* Rh(111) bearing 1.0 terrace Cl per nm², etch step *Rh + *Cl → RhCl(g) (the Rh is an adatom, and takes Cl from the terrace), periodic surface cell, 0.99 nm² in area: r²SCAN+rVV10 (remark: its electronic state is in doubt; r2SCAN+rVV10's magnetism here may be an artefact) Rh-Cl separation at the saddle point (bond formed in the reaction) 2.77 Å, Rh–Cl distance at the saddle point, shorter of two bonds broken by the reaction 2.62 Å, Rh-Cl interatomic distance at the saddle point, longer of two bonds the reaction breaks 3.40 Å, lower limit of the imaginary vibrational frequency at the transition state 82 cm^-1